{"compound": "(001) cubic HfPo surface", "space_group": "Fm-3m", "system": "5.9 Å thin film", "method": "HSE06", "theoretical energy gap [eV]": 0.00}